Calculated properties

formula & symmetry & case & functional & remark & result \\
\hline
W$_2$CoB$_2$ & #71 & (110) top surface, current in that plane and perpendicular to [1-11], single crystal with fully diffuse surfaces & r2SCAN + a Boltzmann size-effect model & not checked against measurements; its bulk resistivity comes from a calculation that missed its lab check & ρ$_{film}$ (5 nm, 295 K) 29.8 μΩ cm; ρ$_{film}$ (10 nm, 295 K) 24.2 μΩ cm; ρ$_{film}$ (20 nm, 295 K) 21.3 μΩ cm \\
bare Co(0001) & - & surface Co atom (bonded to 9 Co, and to F of the adsorbate; level with the adsorbate-free surface's top heavy atom; one of 6 alike) beside reacted NF3 (split into N (on Co) and 3 × F (on Co)), coverage 1.19 per nm² & r2SCAN ΔSCF on r2SCAN+rVV10 geometries & its lab check passed, but had no case like this; its calibration, in a metal, may not carry over; other products may be lower; about the mean of a spin-split line & Co 2p3/2 binding energy (referenced to the Fermi level, calibrated to one measured line) 778.38 eV \\
gas-phase dissociation Zn(CH2Ph)Cl⁻ → ZnCl + CH2Ph⁻ & - & - & ωB97M-V//ωB97X-D3(BJ) & not checked against measurements & energy of dissociation at 0 K 2.30 eV \\
gas-phase DEA reaction CClBrI + e⁻ → CBrI + Cl⁻ & - & - & CCSD(T)//ωB97X-D3(BJ) & not checked against measurements & thermochemical threshold E$_{th}$(0 K) -0.60 eV \\
polar orthorhombic (Pca21) HfO2 with Al on 6.25% of the cation sites and compensating vacancies on 1.56% of the O sites & - & (111) film at +1% biaxial strain, one quasi-random Hf30Al2O63 cell, single domain, axis 1 the long one and 3 along the polarization as counted from fluorite & r2SCAN+rVV10 & not checked against measurements & substrate-clamped piezoelectric constant d$_{33}$,f in the out-of-plane direction -1.97 pm/V \\
amorphous In-Zn mixed oxide with a molar In-to-Zn ratio of 1:2 & - & O atom (bonded to 2 In and 2 Zn; 2.99 Å from the defect) at an O vacancy holding two H (charge +2; as one H on metal and a hydroxyl; the missing O was bonded to 2 In and 2 Zn; nearest metals Zn at 2.0 Å, In at 2.1 Å, In at 2.6 Å, Zn at 3.0 Å and Zn at 3.0 Å) & DFT (r2SCAN) & not checked against measurements; a learned potential made the glass; without the cell's charged background, about 0.2 eV higher per unit of positive charge; with the core hole its sign may differ & initial-state contribution to the O 1s binding energy shift from the average over O atoms in the defect-free film 0.37 eV; initial-state contribution to the O 1s binding energy shift, referenced to the same atom with no defect present 0.12 eV \\
(3-aminopropyl)triethoxysilane adsorbed on Si0.5Ge0.5(100)-(2×1), with one H on each dimer atom & - & coverage 0.41 per nm², intact & r2SCAN+rVV10 & one random arrangement of the alloy & shortest non-bonded adsorbate O to surface H distance 2.41 Å \\
amorphous Al2O3 on amorphous SiO2 & - & O vacancy with added H (charge +1; 0.3 Å into the amorphous Al2O3 from the interface; nearest its centre are H at 0.0 Å, Si at 1.5 Å and O at 2.5 Å) in a stack & PBEsol on HSE06 geometries & atoms' shifts narrowly missed their lab check; one small model of the interface; includes a wider rearrangement of the stack & defect-induced initial-state Si 2p core-level shift for one atom 1.5 Å from the defect center 0.67 eV; initial-state O 1s BE shift due to the defect for the atom with the lower of 2 distinct values 2.5 Å from its center 0.51 eV; change in O 1s binding energy on introducing the defect (initial-state model, single atom, higher in value of 2 kinds of site 2.5 Å from the defect centre) 0.99 eV; defect-induced initial-state O 1s core-level shift for one atom 2.6 Å from the defect center 0.59 eV; initial-state contribution to the defect-induced O 1s binding-energy shift ΔE$_B$, averaged over 2 atoms at a distance of 2.7 Å from the defect center 0.49 eV; defect-induced initial-state O 1s core-level shift for one atom 2.8 Å from the defect center 0.62 eV \\
HfZrO4 & Pc & Ge on Hf's site, an ordered alloy, in its lowest form at each charge & DFT (r2SCAN) & the supercell may bias an open shell's anisotropy; not checked against measurements & dE_f/dε_∥ ((001) biaxial strain, tension positive, charge state +1, E$_F$ = E$_{VBM}$) 7 meV/%; strain sensitivity of the charged-state formation energy at the VBM, q = +1, uniaxial tensile stress along [100], signed per unit tensile strain -32 meV/% \\
atomic phosphorus adsorbed on rhodium (211) & - & - & r2SCAN+rVV10//rev-vdW-DF2 & the same calculation in rev-vdW-DF2 missed its lab check; the slab's lower magnetic state isn't used & reaction energy of formation from gaseous PH$_3$ and gaseous H$_2$ -3.16 eV \\
gas-phase reaction MoBr3 → MoBr2 + Br & - & - & a collision-limit estimate on PBE0-D3(BJ) & not checked against measurements & upper-limit estimate of log10(k$_∞$ / s⁻¹) at T = 200 °C -18.5; upper-limit estimate of log10(k$_∞$ / s⁻¹) at T = 300 °C -12.3; upper-limit estimate of log10(k$_∞$ / s⁻¹) at T = 400 °C -7.9 \\
dissociation step *CH$_3$N(CH$_3$)NH → *N(CH$_3$)$_2$ + *NH on the (100) facet of TiN terminated by both N and Ti & - & - & harmonic transition-state theory on rev-vdW-DF2 & this method missed its lab check on barriers & log10 k$_{fwd}$ (s⁻¹) at 200 °C 4.0; log10 k$_{fwd}$ (s⁻¹) at 300 °C 5.7; log10 k$_{fwd}$ (s⁻¹) at 400 °C 6.9; log10 of the reverse reaction rate per site in s⁻¹ at unit coverages and 300 °C 0.0 \\
gold adatom on tungsten (110) & - & - & DFT (PBEsol) & the same calculation in r2SCAN+rVV10 missed its lab check on barriers & surface migration energy by the hopping mechanism, easiest direction 0.259 eV \\
surface reaction Ta(CH$_3$CH(CH$_2$)CH$_3$)F$_4$(ads) + H(ads) → TaF$_4$(ads) + CH$_3$CH(CH$_3$)CH$_3$(ads) on aluminum-terminated Al$_3$Ta(110) & - & - & optB88-vdW//rev-vdW-DF2 & the same calculation in rev-vdW-DF2 missed its lab check; a lower minimum lies just before the saddle & ΔE‡ from the separately adsorbed reactants 0.37 eV \\
Cu$_2$Al$_3$ & #164 & Al monovacancy (VAl) & PBEsol + transition-state theory with r2SCAN vibrations & the same calculation in r2SCAN missed its lab check on diffusion in compounds; its lowest form is Cu vacancy plus Cu on Al's site & log10 D$_d$ ∥ c (defect diffusivity in cm²/s, T = 300 °C) -10.6 \\
Ge_Ru in the outermost atomic layer of Ru(10$\bar{1}$1) & - & - & RPBE on rescaled rev-vdW-DF2 geometries & the same calculation in rev-vdW-DF2 missed its lab check on pure metals & formation energy of substitutional Ge on the Ru site (referenced to the elemental solids) -1.58 eV; energy of the impurity at this site relative to the same kind of site 4.4 Å deep (negative means more stable here) -1.83 eV \\